Calculated properties

compound & system & theory & remark & ¹⁷O hyperfine coupling (A_xx + A_yy + A_zz)/3 [MHz] & anisotropic ¹⁷O hyperfine coupling constant b (A∥ = a + 2b) [MHz] & nuclear quadrupole coupling constant of ¹⁷O [MHz] & η_EFG & integrated spin magnetization in the atom's Voronoi volume [electrons] & integrated s spin density inside the atomic PAW sphere [electrons] \\
\hline
baddeleyite-type HfO2 & complex formed by Si replacing Hf and Sc replacing Hf (SiHf–ScHf), charge 0, spin 1/2, about C1 symmetry, nucleus: O with 1 O at 2.10 Å and 3 Hf at 2.10 to 2.16 Å, 2.1 Å from the atom with the most spin & HSE06 & a lower, rearranged state exists & -78.5 & -75.1 & -6.02 & 0.21 & 0.452 & 0.013 \\